r2SCAN run on Cr3Pd12Zn (P4/mmm) finished: single-crystal elastic constant C11 = 211 GPa, single-crystal elastic constant C12 = 147 GPa, single-crystal elastic constant C13 = 151 GPa, single-crystal elastic constant C33 = 208 GPa, single-crystal elastic constant C44 = 84.1 GPa, single-crystal elastic constant C66 = 79.7 GPa
r2SCAN run on orthorhombic Sn2(PO4)Cl (Ama2) finished: single-crystal elastic constant C11 = 39.4 GPa, single-crystal elastic constant C12 = 22.1 GPa, single-crystal elastic constant C13 = 16.3 GPa, single-crystal elastic constant C22 = 105 GPa, single-crystal elastic constant C23 = 26.2 GPa, single-crystal elastic constant C33 = 64.7 GPa